First-principles data

Formula  Space group  System  Functional  Remark  Result
Sr/F co-substituted rutile TiO₂ (1 Ti-site Sr and 2 O-site F per 8 f.u.)  -  stress-free Imm2 phase, lowest-energy configuration sampled  DD-PBE0 on r2SCAN+rVV10 geometries  not checked against measurements  theoretical bandgap energy 4.3 eV
alpha-Al₂O₃  -  Fᵢ defect  HSE  a lower state may be missing; the host's gap may be too narrow; this method missed its lab check  E(+/-) - E_VBM 2.65 eV; E_CBM - E(+/-) 5.46 eV
amorphous In-Zn oxide (In:Zn = 1:5)  -  O atom (bonded to 1 In and 3 Zn; 2.88 Å from the defect) at an O vacancy holding two H (charge 0; as two H on metals; the missing O was bonded to 1 In and 3 Zn; nearest metals Zn at 2.0 Å, Zn at 2.1 Å, In at 2.4 Å, Zn at 2.6 Å and Zn at 2.6 Å)  r²SCAN  not checked against measurements; a learned potential made the glass; with the core hole its sign may differ  initial-state chemical shift of the O 1s binding energy from its mean in the defect-free film 0.41 eV; initial-state O 1s core-level binding energy shift relative to the same atom in the defect-free structure -0.09 eV
cristobalite-like GeSe₂  I4̄2d, tetragonal  Zr_Ge defect, Δμ_i = 0 for all elements, relative to the elemental phases  HSE  a hybrid suits this metal reservoir poorly; not checked against measurements  formation energy (E_F = E_g/2) -2.19 eV; lowest-formation-energy charge state at midgap 0.00 e; charge-state 0 formation energy (E_F at the VB maximum) -2.19 eV; charge-state -2 formation energy (E_F at the VB maximum) 1.47 eV
w-GaN with 6.25% Ge and 2.08% compensating vacancies on the cation sublattice  -  cell and ions relaxed to zero stress, single Ga₄₄Ge₃N₄₈ SQS cell  GGA-PBEsol  not checked against measurements  electromechanical coupling coefficient k_t² 1.6 %
gas-phase reaction [LuMe3]2 → 2 LuMe3  -  -  ωB97M-V//PBE0-D3(BJ)  not checked against measurements  298 K dissociation enthalpy 224.4 kJ mol⁻¹; Gibbs free energy change of the reaction at 298 K and 1 bar 169 kJ mol⁻¹; Gibbs free energy change of the reaction at 500 K and 1 bar 131 kJ mol⁻¹; Gibbs free energy change of the reaction at 700 K and 1 bar 93 kJ mol⁻¹
dangling bond on a Ga atom back-bonded to two As and one O, near the interface between Al₂O₃ and In₀.₅Ga₀.₅As(001) terminated by cations  -  0.5 Å into the In0.5Ga0.5As from interface 2, the lower cation-terminated (001) face of In0.5Ga0.5As against Al2O3, total charge 0, reaction: Ga• + H2 → Ga-H + H  r²SCAN  one path at one site in one model; the released atom ends up bonded, not free; the end is hardly a minimum; not checked against measurements  final-state energy, E_FS, with the bare neutral dangling bond and H₂ in the gas phase as the energy zero 0.96 eV
cubic SiC (3C, F-43m) with 3.7% of the silicon atoms replaced by tin (1.8×10²¹ cm⁻³)  -  periodic dopants in the neutral charge state, lattice vectors of the r2SCAN-relaxed undoped host, spin-orbit effects omitted  TASK on r2SCAN geometries  not checked against measurements  ratio of doped to pristine conduction band velocity where E_F would lie with one electron per dopant, corrected for the array's zone folding 0.99; spectral weight of the unfolded conduction band at the level corresponding to one electron per dopant 98 %; Sn-projected weight of the conduction band at the E_F expected for one electron per dopant 4.2 %; projection of the pristine host conduction band onto the atom the dopant replaces, at the Fermi energy assuming one electron per dopant 2.6 %
gas-phase DEA reaction SeHBr + e⁻ → SeBr + H⁻  -  -  B2GP-PLYP-D3(BJ)//ωB97X-D3(BJ)  not checked against measurements  thermodynamic energy threshold E_thr at 0 K 2.37 eV
solid Nb(NtBu)(NMe2)3  -  crystalline molecular solid, R3̄, 2 formula units per primitive unit cell, crystallographic disorder removed in the model  rev-vdW-DF2  this method missed its lab check on differences between like compounds; probably too high, as the crystal has no thermal expansion or disorder  ΔS_subl (T = 298 K, P = 1 bar) 218 J/(mol K)
clean Ru(0001) surface  -  reaction [C2H3O2]* + HfCp(OMe)3 → OMe* + [C2H3O2]Hf(C5H5)(OMe)2* (HfCp(OMe)3 = (cyclopentadienyl)trimethoxohafnium) at a full inhibitor layer of acetic acid (bound by AcOH → C2H3O2* + ½ H2; 7.6 per nm²), 1.57 nm² supercell, gas pressure 10 Pa  transition-state theory on optB88-vdW//r2SCAN+rVV10  not checked against measurements; from a constrained structure, not a true saddle; its electronic state is in doubt; the final products' energy is unknown; with estimated vibrations  log10 of the net turnover frequency in s⁻¹ at 150 °C, neglecting competing reactions -56.8; log10 of the net turnover frequency in s⁻¹ at 250 °C, neglecting competing reactions -47.0; log10 of the net turnover frequency in s⁻¹ at 350 °C, neglecting competing reactions -40.3
AlI on the Al-terminated (110) surface of Al₃Ti  -  -  RPBE//rev-vdW-DF2  the same calculation in rev-vdW-DF2 missed its lab check on binding energies  adsorption Gibbs free energy ΔG_ads(T, p) at T = 200 °C and p = 10 Pa, harmonic approximation -0.63 eV; adsorption Gibbs free energy ΔG_ads(T, p) at T = 300 °C and p = 10 Pa, harmonic approximation -0.39 eV; adsorption Gibbs free energy ΔG_ads(T, p) at T = 400 °C and p = 10 Pa, harmonic approximation -0.15 eV
wurtzite Al0.67Sc0.33N with Zn on 18.8% of the cation sites and compensating vacancies on 6.25% of the N sites  -  stress-free, one quasi-random Al23Sc16Zn9N45 cell  r2SCAN+rVV10  -  mean basal-plane Born effective charge of N (⊥ c) -2.73 e; average cc component of the Born effective charge tensor of N -2.91 e
SiO₂ on (112̄0) 4H-SiC  -  O vacancy (charge 0; 4.0 Å into the amorphous SiO2 from the interface; nearest its centre are Si at 1.3 Å, Si at 1.4 Å and O at 2.3 Å) in a stack  PBEsol on HSE06 geometries  atoms' shifts narrowly missed their lab check; one small model of the interface  O 1s ΔBE due to the defect (initial state, single atom, r = 3.9 Å from the defect centre) 0.02 eV; Si 2p ΔBE due to the defect (initial state, single atom, r = 3.9 Å from the defect centre) -0.04 eV
monoclinic HfO2  P21/c  Sn on Hf's site, charge -1, spin 1/2, about C1 symmetry, nucleus: O with 3 Hf at 2.09 to 2.21 Å and 1 Sn at 2.36 Å, 2.36 Å from the atom with the most spin  r2SCAN on HSE06 geometries  this charge is never the stable one  ¹⁷O quadrupolar coupling constant C_Q -1.43 MHz; spin density integrated over the atom's Voronoi cell 0.054 electrons
wurtzite AlN co-doped with Ca (16.7% of cation sites) and Hf (16.7% of cation sites)  -  (0001) film, in-plane biaxial strain 0%, a single quasi-random Al₃₂Ca₈Hf₈N₄₈ configuration  r²SCAN  not checked against measurements  a 3.302 angstrom; c 5.154 angstrom
polar Pca2₁ HfO₂ containing Sc on 18.8% of cation sites together with compensating O-site vacancies on 4.69% of O sites  -  cell and ions relaxed to zero stress, single Hf₂₆Sc₆O₆₁ SQS cell  r²SCAN  the polar phase is strongly distorted; a more distorted form of the stress-free polar phase is lower  ⟨ε^S⟩, static relative permittivity 25.2; ε_a at fixed strain (static, long axis) 20.4; constant-strain static dielectric constant, b-axis component 23.9; clamped static relative permittivity along the polar axis c 31.4
β-Si₃N₄(0001) slab terminated by 6.0 NH₂ and 6.0 NH per square nanometer of surface  -  surface N atom (bonded to 2 H and Si, and to B of the adsorbate; donating an H bond to N; level with the adsorbate-free surface's top heavy atom) beside intact adsorbed BH3, θ = 0.67 nm⁻²  r2SCAN+rVV10  -  d_N-H 1.02 angstrom; d_N-Si 1.80 angstrom; length of the N-B bond to the adsorbed species 1.63 angstrom; r(H···N) as hydrogen-bond donor 2.13 angstrom
amorphous InGaZnO₄  -  Ga atom (with a share of the trapped electrons; neighbours O at 1.87, 1.88 and 1.93 Å; nearest metal In at 2.95 Å; 3.69 Å from the defect) at interstitial H (charge -1; as a hydroxyl; nearest metals Ga at 2.2 Å, Ga at 2.5 Å, Ga at 2.7 Å, Zn at 2.8 Å and In at 3.0 Å)  r²SCAN  not checked against measurements; a learned potential made the glass; metals trap two of the electrons, and in HSE06 such forms are almost never as stable as charge +1; includes a lasting rearrangement of the glass; without the cell's charged background, about 0.2 eV higher per unit of positive charge; with the core hole its sign may differ  initial-state chemical shift of the Ga 1s binding energy from its mean in the defect-free film 0.03 eV; initial-state Ga 1s core-level binding energy shift relative to the same atom in the defect-free structure 0.59 eV
splitting of surface-bound CoI into adsorbed cobalt and iodine atoms on Si-terminated CoSi₂(111)  -  -  RPBE//rev-vdW-DF2  this method puts whole depositions too far uphill  energy change of the surface reaction, each species adsorbed on its own 0.00 eV
Si-I  -  B_Si defect, lowest-energy configuration for each charge state  DD-r2SCAN  -  relaxation volume ΔV_rel of the -1 charge state, Fermi energy at the valence band edge -18.0 Å3; charge-state -1 relaxation volume, Fermi level pinned to the conduction band edge -15.3 Å3; strain derivative of the defect formation energy, dE_f/dε, for biaxial tension in the (001) plane, q = -1, E_F at the VBM 141 meV/%; strain derivative of the defect formation energy under uniaxial tension along [110], charge state -1, Fermi level at the VBM 66 meV/%
one Bi atom on free-standing monolayer InSe with one Se vacancy in the upper face  -  -  HSE06+rVV10 on r2SCAN+rVV10 geometries  not checked against measurements; the path crosses beside the opening; may not be converged; from below, a trap on the path costs more to leave  top-to-bottom penetration barrier (E_b) from the as-landed adsorbed state 3.32 eV; E_a for penetration of the sheet from below, from the landing site 0.99 eV
sublimation Al2(mmp)2Cl4(s) → Al2(mmp)2Cl4(g)  -  molecular crystal, space group P21/c, Z = 2 in the primitive cell, hypothetical structure based on the Ga analogue  r2SCAN-D4//rev-vdW-DF2  the same calculation in rev-vdW-DF2 missed its lab check on differences between like compounds  static sublimation energy without vibrational contributions 136.3 kJ mol⁻¹; approximate solid-to-gas enthalpy change at 298 K (static energy change − 2RT) 131.3 kJ mol⁻¹; D4 dispersion contribution to the static sublimation energy 72.5 kJ mol⁻¹
monoclinic Ga₂O₃  -  Niᵢ defect, minimum-energy geometry along the jump path  HSE  a rival form or path lies close; the supercell may bias an open shell's anisotropy; not checked against measurements  lowest eigenvalue of the elastic dipole tensor in charge state +2, with the Fermi level at the VBM (positive for lattice expansion) 12.4 eV; middle principal elastic dipole moment at charge +2, Fermi level at VBM (sign convention: positive expands the crystal) 18.7 eV; most positive principal value of the elastic dipole tensor for charge state +2, Fermi level pinned at the VBM (positive for an expansive defect) 20.3 eV
gas-phase reaction [Hf(SMe)4]2 → 2 Hf(SMe)4  -  -  a collision-limit estimate on PBE0-D3(BJ)  not checked against measurements  log10 of an upper bound on the high-pressure rate constant in s⁻¹ at 200 °C 0.7; log10 of an upper bound on the high-pressure rate constant in s⁻¹ at 300 °C 4.1; log10 of an upper bound on the high-pressure rate constant in s⁻¹ at 400 °C 6.3
SiI* + H* → HI* + Si* on an Si-terminated Mo₃Si(110) slab  -  -  harmonic transition-state theory on RPBE//rev-vdW-DF2  the path may rise further; only an estimate, as no saddle converged  log10(k_f/s⁻¹) at 200 °C, per site at unit coverages -2.5; log10(k_f/s⁻¹) at 300 °C, per site at unit coverages 0.4; log10(k_f/s⁻¹) at 400 °C, per site at unit coverages 2.4; 300 °C reverse rate constant per site at unit coverages, log10(k/s⁻¹) 6.0
wurtzite OZn  P6₃mc, hexagonal  Mg interstitial migration, path: the lowest for long-range travel within one plane, charge +2  GGA-PBEsol  a rival form or path lies close; not checked against measurements  lowest principal component of the activation elastic dipole tensor, transition state minus the orientation average of the ground state (positive if the crystal expands) 0.0 eV; second-largest eigenvalue of the migration dipole tensor P_sad − ⟨P_gs⟩, ground state averaged over its orientations, positive sign for dilation 2.2 eV; largest eigenvalue of ΔP_ij = P_ij(saddle) − ⟨P_ij(ground state)⟩ averaged over orientations (positive for lattice expansion) 3.0 eV
monoclinic (P21/c) Hf0.5Zr0.5O2 with Gd on 6.25% of the cation sites and compensating vacancies on 1.56% of the O sites  -  clamped to the polar phase's (001) plane at +3% biaxial strain, in its own lowest orientation, one quasi-random Hf15Zr15Gd2O63 cell  HSE06 on r2SCAN+rVV10 geometries  not checked against measurements  film energy relative to the polar orthorhombic phase (Pca2_1) film -113.3 meV per formula unit
Ge  Fd-3m  recoiling Ge atom, bonded to 4 Ge, 144-atom cell at 0 K, kicked about 3° off [111], 3° from pointing at a bonded neighbour, on a line that passes 0.1 Å from the Ge atom 2.5 Å ahead, one trajectory after a recoil of 11.9 eV  RPBE on r2SCAN geometries  not checked against measurements  stored energy of the relaxed damage 4.44 eV
tetragonal (P42/nmc) Hf0.5Zr0.5O2 with Ce on 12.5% of the cation sites  -  stress-free, one quasi-random Hf14Zr14Ce4O64 cell  r2SCAN+rVV10  this method missed its lab check  ΔE relative to the polar Pca2_1 phase 30.6 meV per formula unit
SiCl₃CH₃* → SiCl₂CH₃* + Cl* on the Si-terminated TaSi₂(101̄2) surface  -  -  optB88-vdW//rev-vdW-DF2  the same calculation in rev-vdW-DF2 missed its lab check  activation energy from the adsorbed reactant 0.62 eV; transition-state level on the energy profile, with the gas-phase reactant as zero 0.08 eV
interstitial F in amorphous In-Ga-Zn oxide (In:Ga:Zn = 2:1:2)  -  at a site where it rests at charge -1 as a fluoride ion, with F bonded to Ga at 1.95 Å, Zn at 1.95 Å, Zn at 2.25 Å, Fermi level at the conduction band minimum, against ½F2  DD-PBE0  a learned potential made the glass; not checked against measurements; one site in one model; includes a lasting rearrangement of the glass  energy of formation for charge state -1 -2.89 eV